interface between amorphous La$_{0.8}$Al$_{0.2}$O$_{1.5}$ and 4H-SiC / r2SCAN with hybrid band edges (remark: a learned potential made the glass) / VBO (barrier for holes): 1.82 eV
HfSi$_{3}$ in contact with amorphous HfO$_{2}$ / r2SCAN with HSE06 band edges (remark: a learned potential made the glass; doubtful) / hole injection barrier: 4.00 eV
Cd$_{3}$Hf in contact with amorphous HfO$_{2}$ / r2SCAN with HSE06 band edges (remark: a learned potential made the glass; doubtful) / hole injection barrier: 4.26 eV
Sr$_{3}$Au in contact with amorphous HfO$_{2}$ / r2SCAN with HSE06 band edges (remark: a learned potential made the glass; doubtful) / hole injection barrier: 4.61 eV
AuCa in contact with amorphous Al$_{2}$O$_{3}$ / r2SCAN with HSE06 band edges (remark: a learned potential made the glass; doubtful) / hole injection barrier: 5.02 eV
amorphous ZrO2 on 4H-SiC / r2SCAN with hybrid band edges (remark: a learned potential made the glass) / VBO (barrier for holes): 2.04 eV
LaPd in contact with amorphous HfO$_{2}$ / r2SCAN with HSE06 band edges (remark: a learned potential made the glass; doubtful) / hole injection barrier: 4.46 eV
TiN in contact with amorphous HfSiO$_{4}$ / r2SCAN with HSE06 band edges (remark: a learned potential made the glass; doubtful) / hole injection barrier: 4.92 eV
La$_{3}$Pt in contact with amorphous Al$_{2}$O$_{3}$ / r2SCAN with HSE06 band edges (remark: a learned potential made the glass; doubtful) / hole injection barrier: 4.96 eV
LaPt on amorphous HfO2 / r2SCAN with HSE06 band edges (remark: a learned potential made the glass; doubtful) / hole injection barrier: 4.50 eV
interface between amorphous Si$_{0.4}$Zr$_{0.6}$O$_{2}$ and 4H-SiC / r2SCAN with hybrid band edges (remark: a learned potential made the glass) / VBO (barrier for holes): 2.57 eV
1L-Bi$_{2}$Se$_{3}$/Pt(111) / r2SCAN+rVV10 with HSE06 band edges (remark: this method failed a lab check: a barrier's change between two contacts, against spectra) / hole injection barrier: 1.43 eV